Relaxed structures from a DFT study of an O vacancy holding one H in amorphous In-Sb oxide (In:Sb = 5:1)

They can include metastable forms and reference structures, such as a clean host or a free molecule. Learned potentials proposed many of the starting structures, and made any amorphous part.

A periodic cell (HIn50O99Sb10, charge -1), relaxed in HSE06:
160
Lattice="12.8321 0 0 0 12.8321 0 0 0 12.8321" pbc="T T T"
O 7.934 2.184 0.032
O 3.062 0.94 0.086
O 8.831 5.566 0.167
O 8.634 9.669 0.264
In 4.625 12.4 0.384
Sb 12.278 12.253 0.534
O 5.59 5.273 0.681
O 6.056 10.558 0.703
In 3.056 9.627 0.763
O 11.507 10.427 0.77
O 1.073 3.553 0.892
In 5.356 3.021 1.177
In 10.487 6.708 1.302
O 12.651 7.412 1.318
O 8.501 12.364 1.278
In 11.883 3.013 1.456
In 0.991 5.652 1.622
O 6.728 7.759 1.606
O 5.556 0.948 1.712
In 2.063 1.783 1.722
In 7.382 5.57 1.778
In 4.708 6.994 1.772
O 3.484 11.369 1.823
O 0.922 12.713 1.762
In 9.64 10.777 1.948
Sb 8.346 1.864 1.966
O 11.728 5.066 2.114
O 2.943 6.054 2.089
O 1.363 9.985 2.149
O 11.123 12.597 2.12
O 9.957 3.037 2.34
O 3.628 3.066 2.256
O 7.131 3.501 2.255
O 10.452 8.708 2.51
In 12.499 8.995 2.605
In 6.377 9.725 2.57
O 4.165 8.92 2.668
O 9.051 6.226 2.871
Sb 1.969 11.651 3.011
O 0.094 2.077 3.089
O 2.839 0.51 3.423
O 5.537 5.77 3.438
O 8.255 10.081 3.424
H 7.015 0.235 3.548
In 3.652 4.603 3.534
In 4.925 0.511 3.654
In 10.308 4.701 3.731
In 11.752 0.336 4.003
O 5.392 11.185 3.972
O 1.568 5.101 4.062
In 9.211 8.169 4.107
O 0.413 11.698 4.229
O 5.964 8.594 4.457
Sb 4.269 9.578 4.596
O 2.68 10.681 4.569
O 5.333 2.354 4.713
In 0.687 3.279 4.685
O 0.168 8.605 4.668
In 7.821 12.015 4.667
O 10.713 6.7 4.773
O 10.014 12.031 4.759
O 9.251 3.365 5.042
O 2.569 2.7 5.065
O 11.734 4.067 5.19
In 5.954 6.18 5.449
O 3.185 8.147 5.43
O 10.55 9.312 5.525
O 4.094 4.867 5.631
In 2.268 6.298 5.634
O 7.967 7.406 5.606
O 11.599 1.486 5.748
In 7.346 2.706 5.764
In 0.852 10.264 5.867
Sb 11.795 7.716 5.987
O 7.263 0.642 6.163
Sb 4.069 2.735 6.242
O 8.22 10.683 6.194
O 7.29 4.807 6.433
In 6.813 9.101 6.38
O 4.873 10.034 6.426
Sb 10.606 3.08 6.489
O 0.326 6.364 6.467
Sb 10.166 11.027 6.466
O 4.107 0.811 6.701
O 12.091 11.358 6.701
In 8.921 6.136 6.998
O 5.545 7.416 7.093
O 5.731 2.879 7.274
O 2.277 10.392 7.331
O 10.511 7.39 7.423
O 12.716 8.744 7.424
O 1.308 0.896 7.536
O 8.961 2.527 7.47
O 10.419 4.763 7.459
O 10.128 12.708 7.543
In 3.631 8.727 7.636
In 12.144 0.43 7.695
O 2.838 6.659 7.685
In 5.971 0.413 7.759
O 3.018 3.321 7.783
O 11.954 2.784 7.936
In 2.813 12.322 7.874
O 9.94 10.178 8.25
O 7.305 9.022 8.393
In 0.897 6.958 8.468
In 7.064 4.029 8.607
In 1.164 2.621 8.722
In 8.832 0.848 8.791
O 7.594 11.918 8.774
O 4.692 12.003 8.753
In 3.368 5.008 8.901
O 8.01 6.062 8.87
In 11.151 8.594 8.991
In 6.266 7.279 9.088
O 6.927 1.704 9.201
O 1.151 4.807 9.167
O 5.408 5.241 9.224
In 11.567 4.678 9.273
Sb 8.312 10.257 9.444
O 1.929 8.455 9.546
O 4.611 8.667 9.594
O 12.473 0.649 9.815
O 12.111 6.781 9.759
O 2.109 11.912 9.821
O 9.312 8.616 10.207
O 9.749 1.849 10.344
In 4.975 10.823 10.34
O 2.182 2.412 10.524
O 12.385 3.232 10.61
O 10.041 4.981 10.579
In 1.277 10.218 10.639
O 7.302 3.911 10.733
O 12.12 9.407 10.698
O 9.222 11.238 10.837
O 3.461 5.635 10.94
O 6.841 10.051 10.855
In 8.927 6.627 10.973
In 3.255 7.702 11.045
Sb 11.459 1.535 11.197
In 6.532 1.859 11.228
O 6.803 7.018 11.205
In 1.82 0.474 11.34
In 5.537 5.036 11.43
In 1.338 4 11.549
O 6.071 12.692 11.633
In 12.723 7.535 11.849
In 9.1 3.679 11.872
In 10.356 9.716 11.894
O 3.687 10.864 11.909
O 5.03 3.028 11.974
O 10.897 12.694 12.1
O 1.724 8.705 12.173
O 0.801 11.568 12.179
O 0.897 5.817 12.296
O 10.633 7.56 12.253
In 7.712 11.583 12.422
In 6.612 8.671 12.53
O 0.099 1.261 12.603
O 10.754 2.69 12.624
O 4.429 8.135 12.759

A periodic cell (HIn50O99Sb10, charge +1), relaxed in r2SCAN:
160
Lattice="12.8321 0 0 0 12.8321 0 0 0 12.8321" pbc="T T T"
O 12.612 1.236 0.013
O 8.726 10.047 0.136
O 10.183 2.419 0.159
O 8.819 5.881 0.172
In 4.498 12.483 0.338
O 11.737 10.141 0.589
Sb 12.35 12.043 0.593
O 5.552 5.312 0.711
O 6.079 10.665 0.65
O 0.994 3.567 0.809
In 2.977 9.682 0.789
In 5.43 3.039 1.058
O 7.587 3.528 1.136
In 10.482 6.74 1.262
O 12.654 7.227 1.392
In 11.895 2.831 1.473
In 1.132 5.577 1.52
Sb 8.698 1.52 1.616
O 6.686 7.852 1.554
O 5.531 1.01 1.687
In 2.089 1.835 1.667
In 4.696 7.008 1.748
O 0.993 12.697 1.708
In 7.385 5.656 1.752
O 3.599 3.254 1.945
In 9.737 10.571 1.908
O 3.55 11.438 1.916
O 11.458 4.846 2.011
O 8.49 12.348 2.063
O 1.378 10.045 2.187
O 2.949 6.16 2.295
O 11.333 11.942 2.271
O 10.468 8.605 2.473
In 12.527 8.966 2.509
In 6.276 9.809 2.543
O 10.469 1.783 2.668
O 4.123 8.953 2.657
O 9.021 6.193 2.932
O 0.323 2.029 3.055
Sb 1.986 11.74 3.072
O 8.246 9.899 3.316
O 2.811 0.641 3.475
In 3.81 4.51 3.524
O 5.696 5.664 3.468
In 4.902 0.588 3.648
H 7.445 1.547 3.589
In 11.649 0.425 3.904
In 10.516 4.891 3.857
O 5.844 11.527 3.869
O 1.713 4.767 4.062
In 9.152 8.115 4.088
In 7.932 11.92 4.168
O 0.495 11.883 4.339
O 5.912 8.606 4.41
O 7.168 1.195 4.469
O 4.581 2.577 4.476
O 0.148 8.714 4.614
Sb 4.102 9.33 4.619
O 2.766 10.718 4.584
O 9.997 12.148 4.74
In 0.694 3.036 4.774
O 10.739 6.774 4.764
O 9.43 3.521 4.992
O 11.888 4.169 5.319
O 3.075 7.937 5.415
In 5.978 6.194 5.514
O 10.474 9.357 5.477
O 11.785 1.559 5.744
In 2.22 6.022 5.671
O 7.91 7.417 5.651
In 7.63 2.867 5.754
O 4.149 4.833 5.765
In 0.79 10.359 5.856
Sb 11.818 7.824 5.955
O 8.116 10.873 6.029
Sb 4.052 2.774 6.337
O 2.071 3.06 6.273
In 6.769 9.233 6.307
O 4.754 9.985 6.344
O 0.304 6.412 6.424
Sb 10.089 11.104 6.401
Sb 10.74 3.094 6.527
O 4.084 0.784 6.619
O 7.319 4.818 6.588
O 12.02 11.373 6.735
O 5.96 2.534 6.931
In 8.953 6.188 7.046
O 5.482 7.453 7.108
O 9.008 2.374 7.323
O 2.222 10.29 7.32
O 10.543 7.407 7.391
O 12.71 8.799 7.419
O 10.106 12.775 7.525
O 10.349 4.691 7.601
O 1.289 0.737 7.655
O 2.788 6.539 7.711
In 3.564 8.64 7.693
In 12.123 0.395 7.847
In 2.828 12.205 7.775
In 5.836 0.551 7.924
O 11.982 2.728 8.075
O 9.804 10.207 8.139
O 3.648 3.106 8.241
O 7.218 9.1 8.322
In 1.405 2.7 8.361
In 0.823 6.893 8.46
O 7.472 12.046 8.51
O 4.71 11.847 8.586
In 7.236 4.072 8.728
In 8.858 0.779 8.905
O 8.088 6.174 8.944
In 11.11 8.671 8.926
In 3.476 5.021 8.965
In 6.265 7.336 9.093
O 6.97 1.84 9.184
O 1.077 4.723 9.165
O 5.544 5.245 9.227
Sb 8.194 10.376 9.343
In 11.519 4.565 9.426
O 1.911 8.393 9.511
O 4.573 8.667 9.642
O 12.045 6.79 9.776
O 2.268 11.842 9.799
O 12.334 0.524 10.034
O 9.274 8.828 10.196
O 9.686 1.904 10.384
O 1.936 2.394 10.386
In 4.824 10.888 10.351
O 12.107 9.543 10.533
In 1.288 10.203 10.569
O 9.094 11.567 10.576
O 10.004 5.052 10.71
O 6.794 10.161 10.805
O 7.362 3.888 10.874
O 3.542 5.649 10.953
In 8.992 6.822 10.971
O 12.04 3.243 11.077
In 3.178 7.682 11.084
In 1.692 0.5 11.168
In 6.531 1.816 11.227
O 6.797 7.091 11.208
Sb 11.251 1.419 11.373
In 5.588 5.082 11.442
O 5.778 12.669 11.437
In 1.198 3.975 11.468
In 10.41 10.039 11.708
In 12.673 7.565 11.819
O 5.022 3.04 11.868
O 3.598 10.842 11.976
In 9.019 3.92 12.123
O 0.801 11.63 12.067
O 1.025 5.885 12.194
O 10.634 7.738 12.225
O 1.633 8.735 12.172
O 10.769 12.447 12.293
In 7.618 11.76 12.354
In 6.481 8.765 12.46
O 7.958 0.987 12.611
O 2.934 0.995 12.786
O 4.356 8.174 12.785

A periodic cell (HIn50O99Sb10, charge +1), relaxed in HSE06:
160
Lattice="12.8321 0 0 0 12.8321 0 0 0 12.8321" pbc="T T T"
O 10.193 2.47 0.136
O 8.794 5.945 0.194
O 8.714 10.012 0.153
In 4.474 12.519 0.303
O 11.694 10.158 0.545
O 6.093 10.653 0.646
Sb 12.31 12.055 0.606
O 5.521 5.363 0.713
O 0.989 3.615 0.77
In 2.975 9.704 0.761
In 5.449 3.066 1.066
O 7.539 3.62 1.139
In 10.484 6.731 1.271
In 1.212 5.621 1.391
O 12.662 7.188 1.404
In 11.914 2.844 1.471
O 5.509 1.026 1.649
Sb 8.758 1.455 1.621
O 6.657 7.863 1.566
In 2.096 1.858 1.657
In 4.674 7.039 1.75
O 0.95 12.712 1.718
In 7.359 5.694 1.766
In 9.75 10.537 1.902
O 3.526 11.44 1.859
O 3.621 3.258 1.96
O 11.328 4.808 1.997
O 8.535 12.322 2.076
O 1.366 10.051 2.164
O 2.953 6.151 2.283
O 11.384 11.824 2.326
O 10.496 8.59 2.469
In 12.545 8.943 2.502
In 6.295 9.831 2.543
O 10.574 1.635 2.574
O 4.127 8.969 2.664
O 0.382 2.104 3.041
O 8.995 6.225 2.951
Sb 1.989 11.741 3.038
O 8.268 9.891 3.318
O 2.838 0.62 3.418
In 3.825 4.502 3.544
O 5.672 5.676 3.509
In 4.919 0.605 3.601
H 7.499 1.571 3.584
O 5.881 11.573 3.836
In 11.675 0.38 3.913
In 10.491 4.919 3.867
O 1.79 4.781 4.142
In 9.165 8.115 4.095
In 7.956 11.915 4.177
O 0.544 11.909 4.345
O 7.214 1.214 4.449
O 5.934 8.681 4.4
O 4.562 2.542 4.494
O 2.787 10.716 4.536
O 0.143 8.745 4.621
Sb 4.117 9.343 4.613
O 10.784 6.8 4.729
In 0.717 3.075 4.775
O 10.001 12.15 4.775
O 9.435 3.525 4.984
O 11.886 4.171 5.303
O 3.112 7.944 5.397
O 10.473 9.348 5.496
In 5.983 6.145 5.554
O 11.781 1.562 5.718
In 2.263 6.053 5.695
O 7.913 7.396 5.651
In 7.654 2.842 5.777
O 4.178 4.796 5.801
In 0.793 10.382 5.845
Sb 11.833 7.831 5.95
O 8.127 10.865 6.039
O 2.085 2.989 6.272
In 6.778 9.22 6.309
O 4.763 9.975 6.341
Sb 4.058 2.751 6.352
O 0.332 6.442 6.416
Sb 10.096 11.089 6.412
Sb 10.757 3.083 6.496
O 7.323 4.781 6.628
O 4.059 0.788 6.704
O 12.02 11.376 6.721
O 5.969 2.475 6.901
In 8.937 6.184 7.06
O 5.51 7.451 7.101
O 9.066 2.301 7.257
O 2.238 10.301 7.283
O 10.553 7.371 7.361
O 12.689 8.796 7.423
O 10.299 4.653 7.587
O 10.124 12.718 7.578
O 1.26 0.735 7.688
O 2.809 6.578 7.713
In 3.571 8.66 7.676
In 2.797 12.208 7.822
In 12.114 0.388 7.881
In 5.808 0.566 7.983
O 11.987 2.754 8.045
O 9.795 10.174 8.134
O 3.666 3.133 8.234
O 7.204 9.125 8.331
In 1.419 2.702 8.35
In 0.829 6.876 8.458
O 7.48 12.058 8.578
O 4.671 11.886 8.659
In 7.203 4.112 8.773
In 8.857 0.813 8.864
O 8.069 6.182 8.943
In 11.094 8.631 8.904
In 3.464 5.036 8.972
O 1.183 4.727 9.147
In 6.256 7.356 9.1
O 6.972 1.875 9.19
O 5.53 5.272 9.243
In 11.414 4.548 9.418
Sb 8.213 10.368 9.353
O 1.874 8.38 9.533
O 4.556 8.682 9.619
O 12.029 6.719 9.731
O 2.145 11.841 9.797
O 12.27 0.531 10.062
O 9.272 8.777 10.173
O 9.66 1.872 10.382
O 1.897 2.376 10.376
In 4.87 10.873 10.371
O 12.092 9.468 10.527
In 1.246 10.195 10.587
O 9.141 11.473 10.621
O 9.946 5.04 10.743
O 6.812 10.147 10.809
O 7.353 3.91 10.898
O 3.57 5.694 10.949
O 12.014 3.255 11.018
In 8.962 6.813 10.983
In 3.177 7.706 11.071
In 1.618 0.499 11.175
In 6.58 1.815 11.25
O 6.787 7.114 11.205
Sb 11.213 1.445 11.398
In 1.148 3.967 11.415
In 5.568 5.083 11.461
O 5.808 12.674 11.453
In 10.386 9.944 11.714
In 12.667 7.552 11.759
O 5.06 3.028 11.883
O 3.601 10.863 11.947
O 1.032 5.897 12.109
O 0.745 11.629 12.08
In 8.962 3.969 12.216
O 10.653 7.7 12.223
O 1.625 8.734 12.173
In 7.633 11.737 12.36
O 10.724 12.537 12.384
In 6.478 8.761 12.478
O 7.99 0.953 12.62
O 2.885 0.99 12.777
O 12.617 1.266 12.819
O 4.339 8.201 12.781

A periodic cell (HIn50O99Sb10, charge +1), relaxed in r2SCAN:
160
Lattice="12.8321 0 0 0 12.8321 0 0 0 12.8321" pbc="T T T"
O 3.124 0.941 0.127
O 7.895 2.28 0.233
O 8.835 5.608 0.188
O 8.862 10.064 0.375
In 4.611 12.355 0.42
Sb 12.348 12.236 0.525
O 5.628 5.227 0.687
In 2.983 9.623 0.731
O 6.04 10.492 0.658
O 1.116 3.579 0.841
O 11.653 10.419 0.87
In 5.469 3.037 1.214
In 10.494 6.775 1.296
O 12.663 7.439 1.275
In 11.937 3.062 1.393
O 6.703 7.765 1.46
In 1.011 5.682 1.612
In 2.083 1.802 1.741
In 7.389 5.633 1.792
In 4.692 6.963 1.801
O 3.506 11.333 1.831
O 0.924 12.716 1.804
H 6.502 0.285 2.035
O 5.637 0.78 2.04
O 11.038 12.696 2.01
O 11.776 5.111 2.102
O 2.959 6.004 2.127
In 9.737 10.825 2.148
Sb 8.454 2.075 2.158
O 3.696 3.033 2.193
O 1.44 9.936 2.215
O 8.001 12.19 2.164
O 9.987 3.26 2.269
O 7.146 3.554 2.48
O 10.482 8.701 2.545
In 6.407 9.649 2.515
In 12.519 9.014 2.594
O 4.207 8.931 2.658
O 9.052 6.26 2.88
O 0.092 2.098 3.043
Sb 2.007 11.644 3.032
O 2.853 0.519 3.438
O 5.542 5.763 3.438
O 8.247 9.859 3.446
In 3.658 4.515 3.565
In 10.38 4.785 3.76
In 11.777 0.316 3.919
O 1.528 5.076 4.036
O 5.543 11.201 3.97
In 9.196 8.094 4.125
In 4.838 0.496 4.164
O 0.406 11.64 4.205
In 7.793 11.877 4.307
O 5.959 8.526 4.473
O 5.23 2.647 4.6
Sb 4.296 9.564 4.594
O 2.769 10.765 4.623
O 10.047 11.92 4.572
In 0.626 3.261 4.711
O 0.177 8.566 4.673
O 10.684 6.661 4.823
O 2.548 2.737 5.012
O 9.234 3.365 4.955
O 11.701 4.085 5.274
O 6.861 0.604 5.432
In 5.936 6.227 5.447
O 3.151 8.164 5.42
In 7.269 2.79 5.542
O 10.507 9.264 5.537
In 2.214 6.307 5.589
O 11.622 1.472 5.657
O 4.056 4.899 5.697
O 7.935 7.379 5.663
In 0.853 10.231 5.873
Sb 11.783 7.708 6.005
O 8.169 10.775 6.09
Sb 4.043 2.806 6.212
O 4.132 0.748 6.352
In 6.83 9.141 6.368
O 4.874 10.056 6.429
Sb 10.115 11.026 6.388
Sb 10.53 3.002 6.468
O 7.234 4.781 6.452
O 0.288 6.324 6.471
O 12.058 11.329 6.658
In 8.904 6.109 7.021
O 5.486 7.431 7.106
O 5.764 2.691 7.209
O 8.812 2.359 7.317
O 12.703 8.746 7.436
O 2.263 10.372 7.362
O 10.089 12.744 7.417
O 1.326 0.881 7.474
O 10.279 4.628 7.547
O 10.524 7.322 7.466
In 6.046 0.429 7.556
In 12.144 0.396 7.618
In 3.611 8.672 7.62
O 2.798 6.621 7.671
O 3.037 3.193 7.822
In 2.842 12.325 7.775
O 11.864 2.663 7.934
O 9.868 10.198 8.203
O 7.24 9.022 8.395
In 0.851 6.924 8.463
In 7.112 3.926 8.572
O 7.541 11.935 8.573
O 4.724 12.142 8.675
In 8.867 0.769 8.845
In 1.097 2.549 8.765
In 3.365 4.957 8.841
O 8.023 6.049 8.914
In 11.095 8.627 8.984
O 1.108 4.76 9.135
In 6.241 7.217 9.059
O 6.957 1.672 9.18
O 5.422 5.133 9.192
In 11.538 4.663 9.295
Sb 8.234 10.298 9.412
O 1.894 8.431 9.515
O 4.557 8.617 9.628
O 12.535 0.624 9.774
O 12.074 6.809 9.791
O 2.272 11.879 9.805
In 4.799 10.764 10.167
O 9.762 1.836 10.347
O 9.262 8.734 10.26
O 2.219 2.397 10.52
O 12.4 3.21 10.624
O 12.088 9.509 10.642
In 1.262 10.233 10.56
O 7.36 3.877 10.748
O 10.091 5.024 10.681
O 9.092 11.418 10.747
O 6.745 10.138 10.838
O 3.429 5.508 10.913
In 8.931 6.688 10.995
In 3.086 7.571 11.055
Sb 11.489 1.49 11.176
In 6.601 1.893 11.219
O 6.742 6.986 11.177
In 1.917 0.465 11.336
In 5.54 4.985 11.414
In 1.432 4.059 11.51
In 12.658 7.57 11.847
O 6.19 0.001 11.901
In 10.421 9.955 11.859
O 3.753 10.853 11.914
O 5.059 2.979 12.021
In 9.133 3.71 11.952
O 10.958 12.545 12.029
O 1.65 8.753 12.131
O 1 5.91 12.244
O 0.91 11.565 12.177
O 10.571 7.7 12.261
In 6.286 8.651 12.373
In 7.666 11.556 12.499
O 0.12 1.235 12.591
O 10.72 2.559 12.655
O 4.27 8.039 12.759

A periodic cell (HIn50O99Sb10, charge +1), relaxed in HSE06:
160
Lattice="12.8321 0 0 0 12.8321 0 0 0 12.8321" pbc="T T T"
O 3.134 0.934 0.127
O 8.851 5.618 0.14
O 7.979 2.275 0.171
O 8.875 10.124 0.394
In 4.639 12.367 0.44
Sb 12.342 12.236 0.525
O 5.602 5.279 0.675
In 2.962 9.648 0.703
O 6.078 10.495 0.663
O 1.108 3.555 0.844
O 11.65 10.43 0.855
In 5.416 3.107 1.22
In 10.521 6.785 1.298
O 12.673 7.438 1.267
In 11.932 3.061 1.42
O 6.684 7.773 1.458
In 1.009 5.678 1.564
In 2.091 1.788 1.738
In 7.407 5.676 1.707
In 4.67 6.986 1.823
O 3.494 11.332 1.807
O 0.933 12.709 1.788
O 11.063 12.674 2.036
H 6.51 0.288 2.087
O 5.646 0.775 2.065
Sb 8.423 2.112 2.11
O 11.784 5.11 2.102
O 2.943 5.994 2.093
O 3.682 3.039 2.233
O 1.43 9.95 2.201
In 9.715 10.851 2.174
O 9.986 3.245 2.282
O 8.013 12.204 2.312
O 7.139 3.616 2.358
O 10.498 8.71 2.542
In 6.426 9.669 2.525
In 12.525 9.012 2.582
O 4.222 8.945 2.665
O 9.063 6.261 2.841
Sb 2.015 11.643 3.022
O 0.101 2.097 3.052
O 2.872 0.503 3.425
O 5.478 5.782 3.467
O 8.256 9.828 3.461
In 3.648 4.546 3.576
In 10.373 4.787 3.752
In 11.78 0.302 3.939
O 5.529 11.203 3.989
O 1.574 5.091 4.075
In 9.211 8.08 4.118
In 4.839 0.497 4.185
O 0.439 11.67 4.211
In 7.802 11.872 4.373
O 5.97 8.542 4.47
O 5.262 2.615 4.644
Sb 4.31 9.566 4.589
O 2.771 10.736 4.59
O 10.065 11.898 4.613
In 0.659 3.287 4.682
O 0.158 8.6 4.676
O 10.715 6.669 4.792
O 9.225 3.398 4.969
O 2.547 2.721 5.05
O 11.711 4.047 5.233
O 3.175 8.156 5.411
O 6.87 0.586 5.515
In 5.942 6.194 5.461
In 7.297 2.751 5.618
In 2.235 6.317 5.617
O 10.501 9.247 5.557
O 11.562 1.438 5.664
O 4.066 4.87 5.717
O 7.944 7.339 5.651
In 0.851 10.246 5.862
Sb 11.783 7.715 5.997
O 8.187 10.745 6.113
Sb 4.051 2.804 6.226
O 4.13 0.758 6.379
Sb 10.545 2.993 6.443
In 6.841 9.112 6.355
O 4.886 10.032 6.421
Sb 10.13 11.007 6.402
O 7.228 4.756 6.489
O 0.301 6.354 6.458
O 12.063 11.325 6.66
In 8.899 6.089 7.035
O 5.5 7.417 7.099
O 5.751 2.69 7.247
O 8.86 2.313 7.28
O 2.276 10.379 7.327
O 10.531 7.295 7.448
O 12.681 8.742 7.437
O 1.315 0.864 7.511
O 10.288 4.612 7.519
O 10.101 12.687 7.47
In 6.035 0.434 7.596
In 12.132 0.395 7.628
In 3.622 8.682 7.589
O 2.798 6.638 7.682
O 3.049 3.206 7.833
In 2.829 12.321 7.796
O 11.889 2.671 7.894
O 9.864 10.157 8.197
O 7.231 9.029 8.388
In 0.847 6.945 8.453
In 7.045 3.957 8.597
O 7.553 11.935 8.616
In 1.104 2.555 8.746
O 4.711 12.137 8.686
In 8.874 0.785 8.832
In 3.336 4.969 8.857
O 7.995 6.057 8.907
In 11.081 8.595 8.979
O 1.098 4.758 9.113
In 6.234 7.234 9.055
O 6.974 1.681 9.198
O 5.389 5.162 9.206
In 11.54 4.66 9.262
Sb 8.249 10.281 9.396
O 1.875 8.443 9.515
O 4.544 8.641 9.6
O 12.478 0.603 9.77
O 12.081 6.8 9.774
O 2.251 11.863 9.819
O 9.253 8.701 10.248
In 4.798 10.759 10.162
O 9.759 1.823 10.36
O 2.178 2.383 10.526
O 12.381 3.193 10.579
O 10.073 5.032 10.618
O 12.067 9.486 10.637
In 1.215 10.231 10.551
O 7.342 3.905 10.744
O 9.121 11.35 10.747
O 6.745 10.129 10.825
O 3.425 5.566 10.905
In 8.912 6.68 10.978
In 3.103 7.616 11.026
Sb 11.486 1.483 11.178
In 6.632 1.915 11.242
O 6.724 7.013 11.171
In 1.92 0.448 11.351
In 5.516 5.01 11.412
In 1.351 4.011 11.514
In 12.66 7.556 11.825
O 6.22 0.029 11.935
In 9.162 3.715 11.902
In 10.42 9.912 11.884
O 3.798 10.873 11.921
O 5.088 3.001 12.036
O 1.646 8.747 12.113
O 10.941 12.587 12.065
O 0.921 5.856 12.23
O 0.889 11.559 12.169
O 10.583 7.694 12.264
In 6.253 8.655 12.384
In 7.659 11.517 12.4
O 0.127 1.217 12.567
O 10.775 2.619 12.629
O 4.249 8.068 12.762

A periodic cell (HIn50O99Sb10, charge +1), relaxed in r2SCAN:
160
Lattice="12.8321 0 0 0 12.8321 0 0 0 12.8321" pbc="T T T"
O 7.84 1.054 0.024
O 8.892 5.657 0.157
O 8.884 10.361 0.293
In 4.529 12.416 0.432
Sb 12.409 12.115 0.525
O 6.151 10.671 0.659
O 0.956 3.546 0.823
O 5.742 5.104 0.799
In 2.957 9.634 0.815
O 11.786 10.259 0.754
H 8.383 3.289 0.924
In 5.383 2.861 1.327
In 10.513 6.719 1.29
In 11.832 2.858 1.441
O 12.651 7.242 1.405
O 6.714 7.87 1.419
In 1.088 5.553 1.579
In 2.05 1.793 1.662
In 7.436 5.827 1.703
O 0.976 12.688 1.746
Sb 8.504 1.728 1.792
In 4.729 7.006 1.796
O 5.395 0.848 1.915
O 3.477 11.389 1.915
O 3.497 3.251 2.006
O 11.471 4.867 2.069
In 9.804 10.811 2.084
O 11.166 12.416 2.055
O 2.962 6.153 2.208
O 1.41 9.973 2.268
O 10.462 8.707 2.503
In 6.366 9.749 2.501
O 8.332 12.737 2.455
In 12.534 8.947 2.577
O 10.181 2.136 2.686
O 4.222 8.969 2.654
O 7.185 2.763 2.888
O 9.029 6.25 2.909
O 0.162 2.03 3.063
Sb 1.964 11.71 3.103
O 8.262 10.054 3.339
O 5.655 5.763 3.412
O 2.759 0.633 3.511
In 3.76 4.584 3.509
In 11.628 0.442 3.92
In 10.374 4.806 3.856
In 4.84 0.535 3.958
O 1.615 4.912 3.99
O 5.561 11.227 3.971
In 9.218 8.21 4.126
O 0.383 11.759 4.271
In 7.828 11.968 4.383
O 4.775 2.722 4.46
O 5.987 8.567 4.451
Sb 4.287 9.568 4.606
In 0.619 3.183 4.71
O 0.2 8.616 4.663
O 2.765 10.784 4.654
O 10.048 12.014 4.676
O 10.73 6.74 4.757
O 9.276 3.428 5.012
In 7.216 2.911 5.146
O 6.78 0.721 5.285
O 11.74 4.119 5.295
In 5.98 6.316 5.423
O 3.211 8.107 5.401
O 10.558 9.337 5.508
In 2.239 6.241 5.582
O 7.989 7.483 5.642
O 11.668 1.525 5.736
O 4.045 4.932 5.679
In 0.833 10.297 5.885
Sb 11.817 7.751 5.986
O 2.042 3.019 6.147
O 8.203 10.773 6.074
O 4.086 0.846 6.34
Sb 4.019 2.868 6.283
O 7.291 4.857 6.293
O 0.324 6.355 6.435
In 6.83 9.184 6.388
O 4.87 10.056 6.427
Sb 10.155 11.078 6.424
Sb 10.575 3.047 6.526
O 12.079 11.36 6.767
O 5.918 2.753 6.909
In 8.925 6.155 7.001
O 5.526 7.442 7.115
In 6.051 0.529 7.417
O 10.536 7.386 7.43
O 12.735 8.76 7.43
O 2.271 10.332 7.363
O 8.898 2.454 7.452
O 10.358 4.711 7.537
O 10.108 12.793 7.465
O 1.341 0.745 7.652
O 2.83 6.595 7.688
In 3.651 8.667 7.667
In 2.911 12.268 7.723
In 12.148 0.434 7.764
O 11.973 2.732 7.999
O 3.556 3.147 8.166
O 9.878 10.222 8.198
In 1.391 2.72 8.333
In 0.882 6.939 8.449
O 7.323 8.988 8.385
O 7.517 11.966 8.436
In 7.199 3.886 8.457
O 4.806 12.135 8.506
In 8.828 0.767 8.865
In 3.499 5.05 8.945
O 8.055 6.042 8.885
In 11.13 8.663 8.971
O 6.894 1.724 9.094
O 1.104 4.754 9.123
In 6.279 7.214 9.091
O 5.572 5.097 9.236
In 11.596 4.628 9.29
Sb 8.211 10.365 9.357
O 1.941 8.429 9.522
O 4.62 8.557 9.644
O 12.116 6.837 9.78
O 2.497 11.814 9.844
O 12.463 0.532 9.929
O 9.295 8.86 10.293
In 4.786 11.134 10.274
O 9.725 1.853 10.361
O 1.997 2.424 10.374
O 10.117 5.155 10.611
O 12.127 9.551 10.604
In 1.337 10.208 10.563
O 9.038 11.611 10.593
O 7.419 3.772 10.827
O 6.743 10.218 10.777
O 12.108 3.261 10.901
O 3.596 5.601 10.969
In 8.98 6.813 11.007
In 6.508 1.806 11.147
In 3.186 7.646 11.064
In 1.794 0.519 11.159
O 6.811 7.043 11.239
Sb 11.381 1.421 11.266
In 1.214 3.986 11.463
In 5.652 4.958 11.47
O 5.791 12.707 11.496
In 9.245 3.771 11.806
In 12.679 7.566 11.838
In 10.45 10.101 11.789
O 3.783 10.725 12.016
O 5.139 2.969 12.104
O 0.933 11.615 12.076
O 10.934 12.41 12.091
O 1.016 5.875 12.225
O 1.651 8.724 12.173
O 10.617 7.748 12.289
In 6.247 8.811 12.315
In 7.621 11.808 12.321
O 12.778 1.225 12.724
O 2.994 0.962 12.819
O 10.423 2.38 12.799
O 4.311 8.067 12.811
